DFT results

In₂SeS₂ in Cc / r²SCAN / shear modulus: 14 GPa / Young's modulus: 34 GPa
(210) A15 W₃Si surface / r²SCAN / surface energy: 2.94 J/m²
Sr4Nb3O10 in I4/mmm / r²SCAN / energy of formation: -3.08 eV per atom
Ti₄NiAg in P4/mmm, spin polarization neglected / r²SCAN / volume: 15.8 Å³ per atom
Ba₇Sr₈CrO₁₆ in C2/m / r2SCAN0 (remark: the magnetic order is undecided) / net moment: 0.12 μB per atom
BaCu₂GeS₄ in P3₁21 / r²SCAN / energy of formation: -0.97 eV per atom
SrCa2Ti2O7 in Cmc21 / HSE / volume: 12.2 Å³ per atom
TiFeCo₄Si₂ in P4/mmm / r²SCAN / bulk modulus: 223 GPa
Ba₃Ti₂O₇ in I4/mmm / a search for surface states (r2SCAN) / calculated reach of empty surface states into the gap: 0.05 eV / calculated reach of filled surface states into the gap: 0.00 eV / calculated part of the gap that surface states fill: 0.05 eV
lutetium scandium oxide in Ibca / HSE / calculated least direct gap: 5.70 eV
molybdenum(IV) sulfide in P6₃/mmc, Ge_S defect / r2SCAN+rVV10, against HSE06's band edges (remark: relaxed again to a volume 9% larger than its try's) / defect's acceptor level, above the valence-band top: 0.03 eV / defect's deepest level, from the nearer band edge: 0.47 eV
Sc6RuBi2 in P-62m / r2SCAN+rVV10 / density: 6.35 g/cm³ / energy above competing phases: 5 meV/atom / cohesive energy: 4.73 eV/atom / states at Fermi level: 0.71 per eV per atom
Rh2CuZn3 in Cmmm / r²SCAN / bulk modulus: 172 GPa
NaLiMn2Fe4(PO4)6 in P1 / r2SCAN+U / density: 3.55 g/cm³ / energy above competing phases: 8 meV/atom
Zr₄ON in I4₁md / r²SCAN / surface energy of the lowest termination of the easiest face: 1.92 J/m²
Sb₃Te₂ in C2/m / r2SCAN+D4 / barrier to sliding: 2.99 meV/Å²